DFT results

Crystal	Space group	System	Theory	Result
barium tin tungsten oxide (BaSnWO6)	P312	cell parameters taken from SrSnWO6	r2SCAN+D3(BJ)-ATM	minimum optical phonon frequency ω_min at the Γ point (imaginary modes negative) 60.83 cm-1; direction-averaged optical dielectric constant 3.952; direction-averaged n(0) 1.988; extraordinary minus ordinary refractive index -0.221
SrBiS2Cl	C2/m	-	DFT-PBEsol	average volume per atom 28.2 Å3/atom